Computed values

Formula	System	Functional	Remark	Formation energy (EF = Eg/2) [eV]	Ground-state defect charge for EF − EV = Eg/2 [e]
α-germanium selenide	substitutional Gd on the Ge site, Δμi = 0 for all elements, relative to the elemental phases	rev-vdW-DF2 with HSE06 band edges	not converged with the cell's size; the guest's 4f shell is frozen; not checked against measurements	-3.21	1